DFT results

In2MnNiO6 (No. 14) by PBEsol+DMFT → largest persistent d-electron local moment in the paramagnet 2.968 μB, largest instantaneous d-shell magnetic moment 3.149 μB
wolframite-type ScNbO4 (P2/c), (010) surface, 5.7 Å film by PBEsol+DMFT → largest persistent d-electron local moment in the paramagnet 0.000 μB, largest instantaneous d-shell magnetic moment 1.385 μB
Fe5Ga2Si (No. 139), aluminum substitutional on silicon (Al_{Si}), 1 in 4 by PBEsol+DMFT → largest persistent d-electron local moment in the paramagnet 2.088 μB, largest instantaneous d-shell magnetic moment 2.436 μB
NbSn (No. 63), (010)-oriented surface, 10.2 Å film by PBEsol+DMFT → largest persistent d-electron local moment in the paramagnet 0.166 μB, largest instantaneous d-shell magnetic moment 1.774 μB, mass enhancement factor 1.105